AM05 predicts that a neutral titanium vacancy (V_Ti) (site 2 of 2) in Ti₂Se₃ (P2₁/m) (30-atom supercell, Se-rich conditions) (remark: doubtful: it includes the strain energy of another functional's geometry) has a formation energy of -0.7 eV.
r2SCAN+D3(BJ)-ATM+SOC predicts that a neutral Pd vacancy in Pt9Pd2Sb (P4/mmm) (24-atom cell, from the pure elements) (remark: doubtful: it includes the strain energy of another functional's geometry) has a formation energy of 1.0 eV.
vdW-DF-cx predicts that a neutral Ir vacancy in Ba2IrO4 (I4/mmm) (35-atom cell, from the pure elements) (remark: doubtful: it includes the strain energy of another functional's geometry) has a formation energy of 0.6 eV.
SOGGA11 predicts that a neutral C interstitial in Sc2NiIn (P4/mmm) (32-atom cell, from the pure elements) (remark: doubtful: it includes the strain energy of another functional's geometry) has a formation energy of -0.8 eV.
DFT-PBEsol gives a neutral iridium-on-lanthanum antisite defect (Ir_La) (site 3 of 3) in Ir₃La₇ (P6₃mc) (40-atom supercell, La-rich conditions) a formation energy of 2.7 eV.
DFT-r2SCAN predicts that a neutral Bi vacancy in Ca2GaBi4 (I4/mmm) (28-atom cell, from the pure elements) (remark: doubtful) has a formation energy of 0.6 eV.
DFT-PBEsol gives a neutral antimony vacancy (V_Sb) (site 2 of 6) in AlGa₇As₂Sb₆ (Pm) (32-atom supercell, referenced to the pure elements) a formation energy of 2.4 eV.
DFT-r2SCAN gives a neutral magnesium-on-gallium antisite defect (Mg_Ga) (5-fold site) in Ga₃Ag₄MgSr₂ (P4̄m2) (30-atom supercell, referenced to the pure elements) a formation energy of 0.5 eV.
r2SCAN+rVV10 gives a neutral native tellurium interstitial (Teᵢ) in MoTiW₂Te₈ (P6̄m2) (36-atom supercell, referenced to the pure elements) (remark: doubtful: the cells may differ in a second way, such as a distortion that only some of them made, so their differences needn't come from the stated change) a formation energy of 1.8 eV.
DFT-r2SCAN predicts that a neutral Ga vacancy (site 1 of 6) in InGa6As7 (R3m) (42-atom cell, from the pure elements) has a formation energy of 3.6 eV.
SevenNet-0 (machine-learned potential) gives a neutral Cu vacancy (site 3 of 3) in Sr2LaCu9 (C2/m) (36-atom cell, from the pure elements) a formation energy of 0.7 eV.
DFT-PBEsol predicts that a neutral indium vacancy (V_In) (site 4 of 4) in Al₂In₄P₃As₃ (Pmm2) (24-atom supercell, referenced to the pure elements) has a formation energy of 2.5 eV.